{"compound": "CaHfCu4Al2", "space_group": "P-6m2", "method": "r²SCAN", "average QTAIM atomic volume of Ca [Å^3]": 13.7, "average QTAIM atomic volume of Hf [Å^3]": 14.1, "average QTAIM atomic volume of Cu [Å^3]": 20.1, "average QTAIM atomic volume of Al [Å^3]": 11.7}
{"compound": "Mg3Pt2Ag", "space_group": "Cmmm", "method": "r²SCAN", "electronic density of states N(E_F) with SO coupling [per eV per atom]": 0.28}
{"compound": "Hf3Co8Zn", "space_group": "R3m", "method": "r2SCAN + spin-orbit coupling", "magnetic anisotropy constant K [MJ/m³]": 0.77, "magnetocrystalline anisotropy energy [meV per magnetic atom]": 0.095, "magnetocrystalline anisotropy field μ₀H_A [T]": 2.8, "κ (magnetic hardness)": 1.42, "BH_max limit [kJ/m³]": 96, "μ₀M_spin [T]": 0.69}
{"compound": "KFeCl4", "space_group": "Pnna", "method": "r2SCAN+U+rVV10", "heat of formation [eV atom⁻¹]": -1.49}
{"compound": "Ba2AgAl", "space_group": "P2_1/m", "method": "r²SCAN", "CIE L*": 76, "redness (a*)": 0.00, "yellowness (b*)": 8, "CIELAB chroma C*": 8}
{"compound": "Cu3Au3Zn2", "space_group": "Immm", "method": "r²SCAN", "electronic density of states N(E_F) with SO coupling [per eV per atom]": 0.23}
{"compound": "Cu2MnGe", "space_group": "P4/mmm", "method": "r²SCAN", "real part of the dielectric constant at a wavelength of 633 nm": -3.8, "imaginary permittivity ε″ at 633 nm": 23}
{"compound": "Ca2YTaN4", "space_group": "P2/m", "method": "HSE06", "calculated E_g^dir [eV]": 0.82, "calculated band gap in the presence of spin-orbit coupling [eV]": 0.82, "calculated direct band gap with SOC [eV]": 0.82}
{"compound": "Sc3CuSn3", "space_group": "C2/m", "method": "r²SCAN", "NN Cu–Sn separation [angstrom]": 2.55, "NN Sc–Sn separation [angstrom]": 2.89}
{"compound": "KPuSnS3", "space_group": "P2_1/m", "method": "r2SCAN+rVV10 shifted to the HSE06 gap", "principal refractive index at 589 nm (29° from a)": 2.34, "index of refraction for b-polarized light (589 nm)": 2.69, "refractive index at 589 nm at 46° to the c axis": 2.84}
{"compound": "Hf3Ni2RhAl3", "space_group": "P-62m", "method": "r²SCAN", "plasma energy [eV]": 3.63, "root-mean-square Fermi velocity [×10⁵ m/s]": 4.11, "λ × ρ_0 [×10⁻¹⁶ Ω m²]": 15.6, "plasma frequency along the direction where it is lowest [eV]": 2.26, "largest principal value of ω_p [eV]": 5.42, "ρ_0λ along the best axis [×10⁻¹⁶ Ω m²]": 6.97}
{"compound": "NbRu5Si4", "space_group": "P4/mmm", "method": "r²SCAN", "ρλ along the worst axis [×10⁻¹⁶ Ω m²]": 27.1}